First-principles data

When the (100) surface of Ni2CuAl (I4/mmm) (7.4 Å film) is calculated with r2SCAN, the density of states N(E) averaged over approximately EF ± 0.2 eV is 0.511 states/eV per atom.
We ran PBEsol on the (110) surface of NbTi2Sb (P4/mmm, tetragonal) (7.3 Å slab) and found that its density of states N(E) averaged over approximately EF ± 0.2 eV is 1.193 states/eV per atom.
When the (001) surface of TiW2HfO8 (Immm, orthorhombic) (3.4 Å slab) is calculated with BEEF-vdW, the density of states N(E) averaged over approximately EF ± 0.2 eV is 0.595 states/eV per atom.
When the (101) surface of MoSi2-type AlAu2 (6.2 Å slab) is calculated with MS0, the density of states N(E) averaged over approximately EF ± 0.2 eV is 0.353 states/eV per atom.
When the (110) surface of TiMn2Al (Fm-3m) (6.2 Å film) is calculated with PBEsol (remark: doubtful), the density of states N(E) averaged over approximately EF ± 0.2 eV is 1.133 states/eV per atom, the spin polarization around the Fermi energy is -28.84 % and the largest atomic spin magnetic moment is 2.537 μ_B.
We ran r2SCAN on the (100) surface of Ni3V (Pmmn, orthorhombic) (6.1 Å slab) and found that its density of states N(E) averaged over approximately EF ± 0.2 eV is 0.616 states/eV per atom.
We ran LDA on HfMgAs2 (R3m, rhombohedral) and found that its density of states N(E) averaged over approximately EF ± 0.2 eV is 0.245 states/eV per atom and its ⟨vF⟩ is 6.290 10⁵ m/s.
We ran r2SCAN on the (110) surface of Zr3HfN4 (P4/mmm, tetragonal) (6.8 Å slab) and found that its density of states N(E) averaged over approximately EF ± 0.2 eV is 0.320 states/eV per atom.
When Au2PrSi2 (I4/mmm, tetragonal) is calculated with PBEsol (remark: doubtful), the density of states N(E) averaged over approximately EF ± 0.2 eV is 1.763 states/eV per atom.
We ran HSE06 on the (110) surface of Cr3W2V (P4/mmm, tetragonal) (4.2 Å slab) and found that its density of states N(E) averaged over approximately EF ± 0.2 eV is 1.042 states/eV per atom.
We ran LDA on the (001) surface of TcRb2Br2I4 (C2/m, monoclinic) (6.3 Å slab) and found that its density of states N(E) averaged over approximately EF ± 0.2 eV is 1.467 states/eV per atom.
When In2Y6C (Fm-3m, cubic) is calculated with r2SCAN+D3(BJ)-ATM+SOC, the density of states N(E) averaged over approximately EF ± 0.2 eV is 0.749 states/eV per atom.
We ran r2SCAN on the (11-20) surface of AgAu3 (P-6m2, hexagonal) (7.1 Å slab) (remark: doubtful) and found that its density of states N(E) averaged over approximately EF ± 0.2 eV is 0.387 states/eV per atom.
We ran PBEsol on Co3Fe (I4/mmm, tetragonal) and found that its density of states N(E) averaged over approximately EF ± 0.2 eV is 1.082 states/eV per atom, its spin polarization around the Fermi energy is -53.01 %, its VRH shear modulus G is 99.61 GPa, its isotropic Young's modulus in the Voigt–Reuss–Hill (VRH) scheme is 261.0 GPa, its C11 is 300.6 GPa and its C12 is 191.8 GPa.
We ran r2SCAN+SOC on the (11-20) surface of SnAu2Ba2As (P-6m2, hexagonal) (9.2 Å slab) and found that its density of states N(E) averaged over approximately EF ± 0.2 eV is 0.611 states/eV per atom.
We ran PBEsol on the (010) surface of La6Ru2Zn (C2/m) (7.8 Å film) and found that its density of states N(E) averaged over approximately EF ± 0.2 eV is 1.116 states/eV per atom.
We ran r2SCAN on Mg2HfZn3 (P4/mmm) and found that its density of states N(E) averaged over approximately EF ± 0.2 eV is 0.361 states/eV per atom.
When In4PSb3 (R3m, rhombohedral) is calculated with SG4, the density of states N(E) averaged over approximately EF ± 0.2 eV is 0.051 states/eV per atom.
We ran HISS on a free-standing 2D crystal of WNb3Se8 (Cm, monoclinic) (thickness of 2 layers) and found that its density of states N(E) averaged over approximately EF ± 0.2 eV is 0.338 states/eV per atom.
When a free-standing 2D crystal of Mo3TaS4Se4 (Pm, monoclinic) (1L) is calculated with BEEF-vdW, the density of states N(E) averaged over approximately EF ± 0.2 eV is 0.324 states/eV per atom.
When the (001) surface of Ni2Pt2CoMn (P2/m, monoclinic) (6.3 Å slab) is calculated with BEEF-vdW, the density of states N(E) averaged over approximately EF ± 0.2 eV is 0.711 states/eV per atom, the spin polarization around the Fermi energy is -25.52 % and the largest atomic spin magnetic moment is 3.601 μ_B.
We ran HSE06 on the (10-11) surface of In3Se2 (R-3m, rhombohedral) (3.5 Å slab) and found that its density of states N(E) averaged over approximately EF ± 0.2 eV is 0.377 states/eV per atom.
We ran PBEsol+SOC on Sn4CuCo (P4/mmm, tetragonal) and found that its density of states N(E) averaged over approximately EF ± 0.2 eV is 0.460 states/eV per atom.
We ran PBEsol on InZnNiTi (F-43m, cubic) and found that its density of states N(E) averaged over approximately EF ± 0.2 eV is 0.527 states/eV per atom and its ⟨vF⟩ is 3.843 10⁵ m/s.
When a free-standing 2D crystal of Sn3VSSe7 (Cm, monoclinic) (thickness of 2 layers) is calculated with BEEF-vdW, the density of states N(E) averaged over approximately EF ± 0.2 eV is 0.299 states/eV per atom, the spin polarization around the Fermi energy is 49.90 % and the largest atomic spin magnetic moment is 0.980 μ_B.
We ran r2SCAN+SOC on ZrHf4C5 (I4/mmm, tetragonal) and found that its density of states N(E) averaged over approximately EF ± 0.2 eV is 0.113 states/eV per atom.
We ran LDA on the (10-11) surface of AlB2-type vanadium diboride (11.7 Å slab) and found that its density of states N(E) averaged over approximately EF ± 0.2 eV is 0.375 states/eV per atom.
When the (100) surface of AgCa2 (I4/mmm, tetragonal) (9.2 Å slab) is calculated with HISS (remark: doubtful), the density of states N(E) averaged over approximately EF ± 0.2 eV is 0.706 states/eV per atom.
We ran PBEsol on ZrNbNiP (P21/m) and found that its density of states N(E) averaged over approximately EF ± 0.2 eV is 0.790 states/eV per atom, its VRH shear modulus G is 103.2 GPa, its isotropic Young's modulus in the Voigt–Reuss–Hill (VRH) scheme is 263.6 GPa, its polycrystalline Poisson's ratio ν (Hill average) is 0.277, its longitudinal wave speed cL in a polycrystal is 6.683 km s⁻¹ and its polycrystalline shear wave velocity is 3.713 km s⁻¹.
When the (11-20) surface of BiIn2NiPd (P3m1, trigonal) (6.7 Å slab) is calculated with r2SCAN, the density of states N(E) averaged over approximately EF ± 0.2 eV is 0.499 states/eV per atom.
We ran r2SCAN on the (11-20) surface of ZnRh2Ba (R3m, rhombohedral) (8.7 Å slab) and found that its density of states N(E) averaged over approximately EF ± 0.2 eV is 0.961 states/eV per atom.
When W3Ta2 (P4/mmm, tetragonal) is calculated with r2SCAN, the density of states N(E) averaged over approximately EF ± 0.2 eV is 0.572 states/eV per atom.